r²SCAN run on Ge2SiS6 (space group Ibam) finished: vertical energy gap from the conduction band edge to the next band up = 0.40 eV, minimum VB1–VB2 splitting over states near the VBM = 0.25 eV, m_h* along the lightest direction = 0.92 m₀, highest hole effective mass in any crystal direction = 4.00 m₀, energy separation between the VBM and the opposite-spin valence band edge = 0.00 eV, vertical energy spacing from the valence band edge to the next band below = 0.34 eV
r2SCAN+rVV10 run on half-Heusler ScPtSb (space group F-43m, #216) finished: vertical energy gap from the conduction band edge to the next band up = 0.79 eV, minimum VB1–VB2 splitting over states near the VBM = 0.00 eV, m_h* along the lightest direction = 0.35 m₀, highest hole effective mass in any crystal direction = 0.35 m₀, energy separation between the VBM and the opposite-spin valence band edge = 0.00 eV, vertical energy spacing from the valence band edge to the next band below = 0.00 eV